{"compound": "HfTiGeSi3", "system": "(100) film, about 9 Å thick (on the ordered crystal's own axes), with Pt for the outermost Ge", "method": "DFT (r2SCAN)", "N(E) within ~0.2 eV of EF [states/eV per atom]": 0.501}
{"compound": "Hf₂SnS₅O", "system": "ultrathin sheet", "method": "DFT-PBEsol", "conduction-band effective mass [m₀]": 0.39}